[r2SCAN+U] O5Ti2V [Cmcm]: incompressibility = 190 GPa
[DFT (r2SCAN)] Rh2Sc7Se2 [Imm2]: incompressibility = 89 GPa
[DFT (r2SCAN)] K2NdP5O15 [Cc]: incompressibility = 52 GPa
[DFT (r2SCAN)] CaMgSn [Pnma]: incompressibility = 44 GPa
[DFT (r2SCAN)] Bi24O33(PO4)2 [P222]: incompressibility = 57 GPa
[DFT (r2SCAN)] Hg2MgSe3 [Imm2]: incompressibility = 49 GPa
[DFT (r2SCAN)] CrRu3 [P63/mmc]: incompressibility = 242 GPa
[DFT (r2SCAN)] InZr3 [P63/mmc]: incompressibility = 101 GPa
[DFT (r2SCAN)] Ge3Ni5 [C2/c]: incompressibility = 177 GPa
[r2SCAN+rVV10] GeS [Cmc21]: incompressibility = 28 GPa [expt.: GeS (alpha-SnS type, Pnma): bulk modulus = 40.7 GPa]
[r2SCAN+rVV10] SrSc2S4 [Pnma]: incompressibility = 78 GPa
[r2SCAN+rVV10] KO2Sn [P-1]: incompressibility = 39 GPa
[DFT (r2SCAN)] PbS2Tl2 [P-3m1]: incompressibility = 21 GPa
[DFT (r2SCAN)] MgSc4Zn5 [P4/mmm]: incompressibility = 76 GPa
[DFT (r2SCAN)] MoN3Y [C2/c]: incompressibility = 60 GPa
[DFT (r2SCAN)] BaMg9Cd2 [I41/amd]: incompressibility = 37 GPa
[DFT (PBEsol)] MgRu2Sc3 [P4/mmm]: incompressibility = 86 GPa
[r2SCAN+rVV10] Ca6InZn2 [P-62m]: incompressibility = 29 GPa
[DFT (r2SCAN)] CPbTi2 MAX phase: incompressibility = 129 GPa
[r2SCAN+rVV10] Al4As5In [Imm2]: incompressibility = 74 GPa
[DFT (r2SCAN)] B2W3 [P4/mbm]: incompressibility = 350 GPa
[r2SCAN+rVV10] Ca2N2Zr [P-3m1]: incompressibility = 89 GPa
[DFT (r2SCAN)] Hf3InO [Cmcm]: incompressibility = 140 GPa
[DFT (r2SCAN)] Al2B2Mn3 [Cmmm]: incompressibility = 119 GPa